compound	space group	system	measured	functional	remark	surface energy γ [J/m²]
NaAlSi	P4/nmm	(100) surface, 16.4 Å film	-	PET-MAD-S 1.6 (machine-learned potential)	-	0.70
(11-20) CuNiCo surface	P3m1	thickness t = 3.8 Å	-	GGA-PBE	-	2.04
(010) GeSiO4 surface	Pc	thickness t = 15.3 Å	-	PBE+D3	doubtful: it includes the strain energy of another functional's geometry	1.73
ZnTe (zinc telluride)	-	(110) facet, thickness t = 12.7 Å	surface energy 0.56 J/m² ((110) face, fracture energy, fracture experiments)	CHGNet 0.3.0 (machine-learned potential)	-	0.09
(11-20) wurtzite mercuric selenide surface	P6_3mc	thickness t = 10.9 Å	-	GGA-PBEsol	-	0.17
(100) Sn2SSe surface	Pmn2_1	thickness t = 6.2 Å	-	LDA	doubtful: it includes the strain energy of another functional's geometry	0.54
eta-AuSn4	Ccce	(001) surface, 12.9 Å film	-	MACE-MPA-0 (machine-learned potential)	-	0.39
(110) full-Heusler SnCo2Ti surface	-	thickness t = 6.4 Å	-	PET-OMat-S (machine-learned potential)	-	1.59
TiTaSi4	F222	(110) surface, 8.3 Å film	-	LDA	doubtful: it includes the strain energy of another functional's geometry	2.77
(11-20) AlGaPSb surface	R3m	thickness t = 8.3 Å	-	r²SCAN	doubtful: it includes the strain energy of another functional's geometry	0.64
ZrTiO4	Pmn21	(100) surface, 3.9 Å film	-	r²SCAN	-	0.49
(11-20) GaIn4As5 surface	R3m	thickness t = 8.5 Å	-	WC	doubtful: it includes the strain energy of another functional's geometry	0.53